First-principles data

crystal, symmetry, functional, result
TiTaMo₄, P4/mmm, DFT-r2SCAN, magnetic moment 0.0 Bohr magnetons per atom
CuMg₁₂BS₁₄, P1, r²SCANh, crystal density 2.27 g/cc; formation energy with respect to competing phases 78 meV atom⁻¹